r²SCAN run on La2ScAg (P4mm), neutral Va_Ag center, 32-atom supercell finished: density of states within about 0.4 eV of the Fermi level = 1.387 states/eV per atom
GGA-PBEsol run on TaNbMo2C2 (P3m1), Zr_Ta center, sublattice concentration 1/4 finished: density of states within about 0.4 eV of the Fermi level = 0.382 states/eV per atom
r²SCAN run on UAl2 (Fd-3m), Sc substituting for U, 1 in 8 (remark: doubtful: the cell isn't fully relaxed) finished: density of states within about 0.4 eV of the Fermi level = 1.489 states/eV per atom, spin polarisation near the Fermi level = 61.39 %, net spin moment of the cell = 21.46 μB, largest spin moment on one atom = 2.578 μB
GGA-PBEsol run on D019 Ni3In, Ta_In center, sublattice concentration 1/6 finished: density of states within about 0.4 eV of the Fermi level = 1.137 states/eV per atom, largest spin moment on one atom = 0.000 μB
AM05 run on ScZrS3 (P-6c2) finished: density of states within about 0.4 eV of the Fermi level = 0.291 states/eV per atom
GGA-PBEsol run on K3Ta2FeO9 (P-3m1) finished: density of states within about 0.4 eV of the Fermi level = 0.228 states/eV per atom, spin polarisation near the Fermi level = -51.71 %, largest spin moment on one atom = 2.089 μB
r²SCAN run on B20 PtAl, substitutional vanadium on the Al site, sublattice concentration 1/32 finished: density of states within about 0.4 eV of the Fermi level = 0.179 states/eV per atom
r2SCAN+rVV10 run on Fe3Co4NiB4 (Cmm2), Mn_Fe center (next to 4 B, 8 Co, 1 Fe and 2 Ni), sublattice concentration 1/9 finished: density of states within about 0.4 eV of the Fermi level = 0.536 states/eV per atom, spin polarisation near the Fermi level = -50.35 %, net spin moment of the cell = 39.05 μB, largest spin moment on one atom = 2.907 μB
r2SCAN+SOC run on Y5Ru4Ga (P4/mmm), neutral Y vacancy (13-fold site), 40-atom cell finished: density of states within about 0.4 eV of the Fermi level = 0.678 states/eV per atom
DFT-LDA run on Ru2B3C (Fmm2) finished: density of states within about 0.4 eV of the Fermi level = 0.437 states/eV per atom
N12 run on CaLa2Ni4Ga2 (C2/m) finished: density of states within about 0.4 eV of the Fermi level = 0.684 states/eV per atom
GGA-PBEsol run on La8GeP3Te4 (R-3m), Br_Te center (site 1 of 2), sublattice concentration 1/8 finished: density of states within about 0.4 eV of the Fermi level = 0.401 states/eV per atom
r2SCAN+SOC run on Ir3Zn2 (R-3m), Ga_Zn center, sublattice concentration 1/14 finished: density of states within about 0.4 eV of the Fermi level = 0.588 states/eV per atom
rev-vdW-DF2 run on Ti2CoCu3Al2 (Pm), Zn substituting for Al (5-fold site), 1 in 8 finished: density of states within about 0.4 eV of the Fermi level = 0.706 states/eV per atom
GGA-PBEsol run on NbCr6Ge6 (P6/mmm) finished: density of states within about 0.4 eV of the Fermi level = 0.966 states/eV per atom
HSEsol run on NbMoO5 (P4/nmm), F_O center (next to 1 Nb), sublattice concentration 1/20 finished: density of states within about 0.4 eV of the Fermi level = 0.273 states/eV per atom
HSE run on Ra2LuMoO6 (Fm-3m), neutral Lu_Ra center, 40-atom supercell finished: density of states within about 0.4 eV of the Fermi level = 0.409 states/eV per atom
GGA-PBEsol run on CaNbO3 (Pnma) finished: density of states within about 0.4 eV of the Fermi level = 0.349 states/eV per atom
r2SCAN+D3(BJ) run on Zr4PN2 (Cmcm), C_N center, sublattice concentration 1/8 finished: density of states within about 0.4 eV of the Fermi level = 0.424 states/eV per atom
DFT-LDA run on ordered ScTe0.5S0.5 (R3m) (remark: doubtful: the average over energy may be far from the value at the Fermi level itself, and can even change the other way) finished: density of states within about 0.4 eV of the Fermi level = 0.401 states/eV per atom
r²SCAN run on YRh5SnP2 (P4/mmm), neutral N_i center, 36-atom supercell finished: density of states within about 0.4 eV of the Fermi level = 0.390 states/eV per atom
MS-B86bl run on Nb2MoReSe8 (Pmm2) finished: density of states within about 0.4 eV of the Fermi level = 0.472 states/eV per atom
GGA-PBEsol run on LuFe4Al8 (I4/mmm), neutral Va_Fe center, 26-atom supercell finished: density of states within about 0.4 eV of the Fermi level = 0.588 states/eV per atom, spin polarisation near the Fermi level = -17.93 %, net spin moment of the cell = 7.322 μB, largest spin moment on one atom = 1.578 μB
r2SCAN+rVV10 run on NiIn2Te4 (I-4) finished: density of states within about 0.4 eV of the Fermi level = 0.738 states/eV per atom